Computed values

crystal  symmetry  system  theory  remark  result
Mo(110)-(2×1) with 0.5 ML of O in threefold hollow sites  -  C atom (in C8H21N2Si; bonded to 3 H and C; one of 4 alike) of reacted SiH2(NEt2)2 (split into C8H21N2Si (on O) and H (on Mo)), at a coverage of 0.55/nm²  RPBE ΔSCF on r²SCAN+rVV10 geometries  its lab check passed, but had no case like this; other products may be lower; the hole is probably overscreened in this small cell  core-level C 1s binding energy (from the Fermi level, calibrated to one measured line) 285.19 eV
clean GaN(10-10) slab  -  surface N atom (bonded to 3 Ga, and to C of the adsorbate; level with the adsorbate-free surface's top heavy atom; one of 2 alike) beside intact adsorbed hexafluorobutadiene, at a coverage of 1.01/nm²  r²SCAN ΔSCF on r²SCAN+rVV10 geometries  its lab check passed, but had no case like this  core-level N 1s binding energy (from the vacuum level of the adsorbate-free surface, calibrated to one measured line) 402.59 eV; core-level N 1s binding-energy shift (relative to the substrate's own line) 0.80 eV; initial-state part of the N 1s shift (relative to the substrate's own line) 0.16 eV; final-state (screening) part of the N 1s shift (relative to the substrate's own line) 0.64 eV
single O vacancy in the near-interface region of an amorphous Al2O3/(-201)-oriented β-Ga2O3 structure  -  3.7 Å into the amorphous Al2O3 from interface 1, at a site bonded to 3 Al, Fermi level at the VBM of β-Ga2O3, against O2 molecules  DFT-HSE06  one site in one model; a lower structure may be missing; not checked against measurements  formation energy (charge +2) -1.70 eV
low-density amorphous InGaZnO4 (5.24 g/cm³)  -  hydroxyl's O at interstitial H (charge -1; with two electrons trapped on metals)  HSE06 on r²SCAN geometries  such values missed their lab check; a learned potential made the glass; some sites may ionize in a larger cell; some sites aren't minima in HSE06; most sites include a lasting rearrangement of the glass; most sites are probably less stable than at charge +1  size of the quadrupole coupling C_Q of ¹⁷O (mean over 34 sites) 6.19 MHz; size of the quadrupole coupling C_Q of ¹⁷O (lowest of 34 sites) 3.89 MHz; size of the quadrupole coupling C_Q of ¹⁷O (highest of 34 sites) 7.48 MHz; scatter (1σ) of the size of the quadrupole coupling C_Q of ¹⁷O (over 34 sites) 0.88 MHz
Al_4 on clean TaC(100)  -  lowest-energy flat-lying configuration  r²SCAN+rVV10  -  shortest Al-Al distance within the cluster 2.96 Å; shortest distance to a surface C atom 2.03 Å; net Bader charge on the cluster 2.26 e; net Hirshfeld spin moment on the cluster 0.0 μB; adhesion energy against the free cluster frozen in this shape (positive if bound) 9.01 eV
GaN (wurtzite), Ca content 8.33% and Nb content 4.17% of cation sites  -  zero stress, single Ga42Ca4Nb2N48 SQS, homogeneous polarization switching via the nonpolar h-BN-like phase  r²SCAN+rVV10  -  volume per cation site (at the transition state) 23.07 Å³; c/a ratio (at the transition state) 1.387; theoretical band gap (at the transition state) 1.73 eV
diamond cubic silicon  -  substitutional iodine (I_{Si}), +2 charge state with 1 unpaired e⁻  DFT-HSE06  from a small supercell, whose images affect the defect strongly  on-site force constant of I (softest direction) 3.6 eV/Å²; on-site force constant of I (intermediate direction) 3.6 eV/Å²; on-site force constant of I (stiffest direction) 4.6 eV/Å²
α-Al2O3  R-3c  Ga on Al's site next to interstitial Cu, charge +3, spin 1, about C1 symmetry, nucleus: O with 1 Cu at 1.92 Å and 4 Al at 1.92 to 2.12 Å, 1.92 Å from the atom with the most spin  DFT-HSE06  -  net p spin on the atom (in its PAW sphere) 0.139 electrons
amorphous In-Zn-O with In:Zn = 1:2  -  Zn atom (with a share of the trapped electrons; neighbours O at 1.95, 1.96 and 2.01 Å; nearest metal In at 2.65 Å; 2.09 Å from the defect) at an O vacancy (charge 0; the missing O was bonded to 2 In and 2 Zn; nearest metals In at 1.7 Å, Zn at 2.1 Å, Zn at 2.4 Å, In at 2.6 Å and Zn at 3.2 Å)  DFT-r2SCAN  a learned potential made the glass; it may ionize in a larger cell  gain of s electrons in the atom's sphere (relative to the same atom without the defect) 0.05
cubic yttrium oxide  No. 206  Co_{i} migration, path: the lowest for long-range travel, charge +1  DFT-HSE06  the supercell may bias an open shell's anisotropy; not checked against measurements  slope of the migration barrier with tensile biaxial strain in the (001) plane (minimum over orientations) -43 meV/%; slope of the migration barrier with tensile biaxial strain in the (001) plane (maximum over orientations) -5 meV/%; slope of the migration barrier with tensile strain under uniaxial stress along [110] (minimum over orientations) -58 meV/%; slope of the migration barrier with tensile strain under uniaxial stress along [110] (maximum over orientations) 52 meV/%
the gas-phase protolysis YCl3 + CH3CH(CH3)OH → Y(CH3CH(CH3)O)Cl2 + HCl  -  -  PBE0-D3(BJ)//ωB97X-D3(BJ)  the same calculation in ωB97M-V missed its lab check on transition metals' reaction enthalpies  reaction enthalpy at 298 K 30.2 kJ/mol
wurtzite GaN with Be on 16.7% of the cation sites and Hf on 16.7% of the cation sites  -  stress-free, one quasi-random Ga32Be8Hf8N48 cell, single domain  DFT (LDA)  the same calculation in r2SCAN+rVV10 missed its lab check  piezoelectric constant d33 11.4 pm/V; piezoelectric constant d31 -4.6 pm/V; piezoelectric constant d15 -2.7 pm/V; piezoelectric constant d33,f of a clamped film (along c) 7.26 pm/V